DFT results

[rev-vdW-DF2] reaction 2 MoSi2(s) + MoH2Cp2(g) → 3 MoC(s) + 4 SiC(s) + 3 CH4(g) (remark: this method missed its lab check, putting depositions too far uphill): ΔEel for the reaction = -5.44 eV, ΔrG at 200 °C, pi = 1 bar for every gas = -6.57 eV, ΔrG at 300 °C, pi = 1 bar for every gas = -6.76 eV, ΔrG at 400 °C, pi = 1 bar for every gas = -6.95 eV
[r2SCAN+rVV10] HfO₂:Ca (Pca2₁, 6.25% cation-site substitution, 3.12% of O sites vacant for charge balance), one Hf₃₀Ca₂O₆₂ quasi-random supercell as a single-domain (001) film, equibiaxial strain of -2%, Voigt axes set with 1 on the long axis and 3 on the polarization vector counted from the fluorite structure (remark: not checked against measurements): piezoelectric constant e33 = -0.70 C m⁻², piezoelectric constant e31 = -0.44 C m⁻², piezoelectric constant e32 = -1.50 C m⁻², piezoelectric constant e15 = 0.03 C m⁻², piezoelectric constant e24 = 0.64 C m⁻²
[LAK on r2SCAN geometries] amorphous oxide of In and Zn in the atomic ratio 2:1, In atom (bonded to 5 O at 2.04 to 2.33 Å), defect-free, melt-quenched sample 1 (remark: such values missed their lab check, which had only other elements; a learned potential made the glass): C_Q (e²qQ/h) of ¹¹⁵In = -165 MHz
[transition-state theory on optB88-vdW//r2SCAN+rVV10] bare (110) face of molybdenum, reaction Mo(NMe2)4 → Mo(NMe2)3* + NMe2* (Mo(NMe2)4 = tetrakis(dimethylamido)molybdenum) at a full inhibitor layer of butanethiol (bound by BuSH → C4H9S* + ½ H2; 5.9 per nm²), 10 Pa gas pressure, 1.54 nm² cell (remark: not checked against measurements; a surface atom is drawn up, over an unknown barrier; from a constrained structure, not a true saddle; with estimated vibrations): log10 k_fwd (k_fwd in s⁻¹, adsorbed reactant) at 250 °C = -61.5
[CCSD(T)//PBE0-D3(BJ)] gas-phase reaction Sb(OiPr)3 → Sb(OH)(OiPr)2 + propene (remark: not checked against measurements): ΔH_298K for the reaction = 58.6 kJ mol⁻¹
[r2SCAN] amorphous InGaZnO4, O atom (bonded to 1 In, 1 Ga and 1 Zn; to 2 In, 1 Ga and 1 Zn without the defect; 2.54 Å from the defect) at an O vacancy holding two H (charge +2; as one H on metal and a hydroxyl; the missing O was bonded to 2 In and 1 Zn; nearest metals In at 2.0 Å, In at 2.3 Å, Zn at 2.7 Å, Ga at 3.4 Å and Ga at 3.6 Å) (remark: such values missed their lab check; a learned potential made the glass; the structure isn't a minimum in HSE06): oxygen-17 quadrupolar coupling C_Q = 3.93 MHz, quadrupolar asymmetry = 0.26
[r2SCAN+rVV10] hydroxylated α-Al₂O₃(0001) (15.3 bridging OH/nm²), surface O atom (bonded to H and 2 Al, and to Hf of the adsorbate; donating 2 H bonds to O; level with the adsorbate-free surface's top heavy atom) beside the adsorbed product of the step O-H* + HfBr4 → O-HfBr3* + HBr, at a coverage of 0.73/nm² (remark: the product may have lower forms): d(O–H) = 0.99 Å, length of the shortest oxygen–aluminum bond = 1.90 Å, maximum bond distance r_max(O–Al) = 2.04 Å, r(O_surf–Hf_ads) = 2.19 Å, shortest H···O distance as hydrogen-bond donor = 2.06 Å
[r2SCAN] β-Si3N4 in P63/m, Ti on Si's site next to interstitial H, charge +1: atoms-in-molecules (AIM) charge of one silicon atom 4.0 Å from the defect's center = 3.09 e
[transition-state theory on optB88-vdW//r2SCAN+rVV10 (no better than guessing on published processes)] clean Mo(110) compared with amorphous TiO₂ with an OH density of 4.1 nm⁻², initial uptake of TiCl4 with no inhibitor, p_precursor = 10 Pa (remark: r2SCAN+rVV10 missed its lab check on sticking probabilities; first steps on ideal surfaces, not a film's selectivity; one patch of a glass that a learned potential made; this approach missed its lab check on selectivity; uptake on Mo(110) may be too high; uptake on TiO2 may be too high): lg of the substrate-to-substrate uptake rate ratio, Mo(110) divided by TiO₂, T = 150 °C = 0.0, lg of the substrate-to-substrate uptake rate ratio, Mo(110) divided by TiO₂, T = 250 °C = 0.0, lg of the substrate-to-substrate uptake rate ratio, Mo(110) divided by TiO₂, T = 350 °C = 0.0
[PBEsol] Co (cobalt metal) in P6₃/mmc, uniaxial tension along [21̄1̄0] superimposed on a constant hydrostatic pressure of 4 GPa, other stress components relaxed, stress and strain relative to the hydrostatic state: tensile Cauchy stress σ at a strain of 10% = 13.7 GPa
[PBE0-D3(BJ)/SMD//B3LYP-D4 with no outer waters] aqueous conversion of [NbF5(H2O)2] (pentagonal bipyramidal, singlet) to [NbF5(H2O)] (octahedral, singlet), stoichiometry completed with H₂O(l) (remark: not checked against measurements): standard free energy change ΔG° at 25 °C = -12.4 kJ mol⁻¹
[DD-RSH-CAM] rutile magnesium difluoride in P4₂/mnm, point defect Hf_{Mg} (remark: spin-orbit coupling matters here, and is left out; less sure for a partly filled d or f shell; the host's gap may be too wide): (2+/+) CTL above the VBM = 9.30 eV, (2+/+) CTL below the CBM = 4.90 eV, (+/0) CTL above the VBM = 11.85 eV, (+/0) CTL below the CBM = 2.35 eV, (0/−) CTL above the VBM = 12.57 eV, (0/−) CTL below the CBM = 1.64 eV
[B3LYP-D4/C-PCM] second intermediate in the aqueous cleavage of the Si-N bond of Si(NH2)2F-NHSiH3 (a cluster model of silicon nitride) by OH⁻ with N(CH3)4⁺, 3 further explicit waters, etchant at 1 mol/L, its parts already together, associative path; at this point: adduct: distance between the central Si and the leaving N = 2.007 Å, Si-O bond length (entering group) = 1.691 Å, angle between the newly bound group and the leaving group at the reaction center = 86 degrees
[harmonic transition-state theory on RPBE//rev-vdW-DF2] Al(CH₃CH(CH₃)O)I2* → AlI₂* + CH₃CH(CH₃)O* on the Al-terminated γ-TiAl(110) surface: log₁₀ of the forward rate constant kf (s⁻¹) at 200 °C = 4.9, log₁₀ of the forward rate constant kf (s⁻¹) at 300 °C = 6.4, log₁₀ of the forward rate constant kf (s⁻¹) at 400 °C = 7.4, log10 kb (s⁻¹ per site, unit coverages) at 300 °C = 7.7, log10 of the reactive sticking coefficient at 300 °C = -0.2
[PBE0-D3(BJ)/SMD//B3LYP-D4] aqueous oxidation of the Si-Si bond of SiH2(OH)-Si(SiH3)(GeH3)2 (a cluster model of SiGe) by peracetic acid, +3 explicit H2O, 1 M etchant, 1-step oxidation, alternative to the lowest route found (remark: this method missed its lab check): maximum Gibbs energy rise from the reactants or any minimum to a later transition state at 25 °C = 81.0 kJ mol⁻¹
[optB88-vdW//r2SCAN+rVV10] amorphous SiO2 with 4.1 OH per nm², reaction Mo(CO)6 → Mo(CO)5* + CO at a full inhibitor layer of 2,2,6,6-tetramethyl-3,5-heptanedione (enol) (bound by Hthd + OH* → C11H19O2* + H2O; 1.4 per nm²), less one molecule per cell,, 1.45 nm² cell (remark: not checked against measurements; one patch of a glass that a learned potential made; the slab has a lower form): reaction energy before product desorption, relative to the separated reactants = -0.25 eV, energy of the separated products relative to the separated reactants = 0.13 eV
[r2SCAN molecular dynamics] bare Cu(110), recoil ejection of Cu from the surface, kick 25° from the outward normal at a random open azimuth to the Cu atom, which has 7 Cu-Cu bonds to the surface and is outermost, 0.72 nm² cell at 0 K, one trajectory after a recoil of 6.516 eV: kinetic energy of Cu along the surface normal at t = 130.84 fs = 0.73 eV, kinetic energy of Cu along the surface normal at t = 167.59 fs = 0.44 eV
[HSE06-D3(BJ)//r2SCAN+rVV10] Ge(100)-(2×1):H with one H per dimer atom, etch step (*Ge)GeF3 + H2O(g) → *GeH + GeF3(OH)(g) (H2O breaking the last Ge-Ge back bond; once the site has reacted with 2 HF), 1.28 nm² supercell (remark: r2SCAN+rVV10 missed its lab check on barriers): energy barrier from the adsorbed reactants to the transition state = 2.33 eV, energy of the transition state with respect to the infinitely separated reactants = 2.03 eV
[rev-vdW-DF2 on r2SCAN+rVV10 geometries] Au adatom on freestanding pristine 1H-MoS₂ monolayer, biaxially stretched by 2% (remark: not checked against measurements): activation energy for penetration of the sheet from the site where it lands = 4.63 eV
[r2SCAN] titanium at the Σ13 (314̄0)[0001] symmetric tilt boundary of hexagonal close-packed Ru, optimal segregation site, A = 0.83 nm² per solute atom: r_min(Ti–Ru) measured from the solute = 2.65 Å, Bader partial charge of the Ti impurity atom = 1.48 e, μ_Hirshfeld(Ti solute) = 0.00 μ_B, Voronoi volume VV of solute Ti = 16.2 Å3
[HSE06] P42/nmc-phase ZrO₂ whose cation sites are 18.8% Y and whose O sites are 4.69% vacant, the vacancies compensating the dopant, unstressed, disorder represented by a single Zr₂₆Y₆O₆₁ quasirandom cell (remark: not checked against measurements; the tetragonal cell is distorted, and is tetragonal only on average; nearer to cubic than to tetragonal): computed band gap (counting any defect levels) = 5.47 eV
[r2SCAN+rVV10] wurtzite-type AlN with gadolinium substituted on 4.17% of the cation sites, unstressed, disorder represented by a single Al₄₆Gd₂N₄₈ quasirandom cell: mass density = 3.617 g cm⁻³, effective polar phonon frequency perpendicular to c = 654 cm⁻¹, effective frequency of polar phonons polarized along c = 596 cm⁻¹
[HSE06] AlN (aluminium nitride), point defect Ge_{Al}, charge 0, spin 1/2, about Cs symmetry, nucleus: Al with 4 N at 1.86 to 1.90 Å, 3.17 Å from the atom with the most spin, mean of 2 alike (remark: this charge is never the stable one; rough, as it's sensitive to the k-mesh; the isotropic part lacks core polarization): principal ²⁷Al hyperfine coupling of smallest magnitude = 10.0 MHz, intermediate-magnitude principal value of the ²⁷Al hyperfine tensor = 10.5 MHz, ²⁷Al principal hyperfine constant Aii (largest in magnitude) = 14.2 MHz
[rev-vdW-DF2] Pd_Al defect 2.1 Å beneath the Al/Ni-terminated (110) surface of NiAl (remark: this method missed its lab check on pure metals): substitution energy E_sub (Pd on the Al site, elemental solid reference states) = 1.00 eV, segregation energy relative to the equivalent site 4.2 Å below the surface (negative if this site is favored) = 0.21 eV
[scalar-relativistic r2SCAN] free pair of neutral cesium and hafnium atoms, lowest-energy electronic solution found, classical scattering integral over the repulsive part of the pair potential, energy as ECM (remark: not checked against measurements): momentum-transport cross section for collisions at 100 eV = 5.98 Å², momentum-transport cross section for collisions at 300 eV = 3.77 Å², momentum-transport cross section for collisions at 1000 eV = 2.12 Å², momentum-transport cross section for collisions at 3000 eV = 1.19 Å²
[ωB97M-V//ωB97X-D3(BJ)] dissociation of SbOF₃ into SbF₃ and O in the gas phase (remark: not checked against measurements; unsure, as CCSD(T) disagrees): bond dissociation energy D_0 = 1.77 eV
[HSE06] Si2=N• dangling bond near the Si₃N₄/polar Al₀.₂₅Ga₀.₇₅N interfaces, 2.4 Å into the amorphous Si3N4 from interface 2, the N face, (000-1), of Al0.25Ga0.75N against Si3N4, total charge 0, reaction: N• + H2 → N-H + H (remark: one path at one site in one model; the released atom ends up bonded, not free; not checked against measurements): EIS − E(DB⁰) − E(H₂, gas) = 0.39 eV, energy of the transition state with respect to the neutral dangling bond plus free H₂ = 1.34 eV, E(separated products) − E(separated reactants) = 0.34 eV
[r2SCAN+rVV10] initially clean amorphous HfO₂ after adsorption of 10.0 HF/nm², surface unit cell of 1.20 nm² (remark: a rebuilt layer, which a real surface needn't reach; one patch of a glass that a learned potential made): E_VBM − E_vac for the upper half of the slab = -7.03 eV, LUMO level of the upper half of the slab relative to vacuum = -2.65 eV
[r2SCAN+rVV10] bulk GaF3 in R-3c, etch reaction GaF3(s) + 2 HNMe2(g) → GaF(NMe2)2(g) + 2 HF(g): overall reaction energy per atom removed = 3.70 eV
[r2SCAN+rVV10] fluorinated m-ZrO₂(001), with 7.5 bridging F per nm², after adsorbing 7.5 HF per nm², surface unit cell of 1.07 nm² (remark: a rebuilt layer, which a real surface needn't reach): vacuum-level shift ΔE_vac from the unmodified surface, with the slab-interior potential as reference = -0.21 eV
[LAK on r2SCAN geometries] amorphous indium gallium zinc oxide with an atomic ratio of In:Ga:Zn = 1:4:1, Ga atom (bonded to 4 O; 3.65 Å from the defect) at an O vacancy holding one H (charge -1; as H on metal; the missing O was bonded to 1 In and 2 Ga; nearest metals Ga at 1.7 Å, In at 1.8 Å, Ga at 2.3 Å, Ga at 3.2 Å and Ga at 3.3 Å) (remark: such values missed their lab check; a learned potential made the glass; metals trap two of the electrons, and in HSE06 such forms are almost never as stable as charge +1): nuclear quadrupole coupling constant C_Q of ⁷¹Ga = 21.5 MHz
[PBEsol on r2SCAN+rVV10 geometries] anatase TiO2 with 1 Hf for Ti in 8 formula units, (101) film at +2% biaxial strain, space group P1, the ideal anatase cell's axes (remark: not checked against measurements): ⟨Z*aa⟩ of O = -3.26 e, average O Born charge Z* parallel to b = -3.04 e, mean Born effective charge Z*cc of O = -2.78 e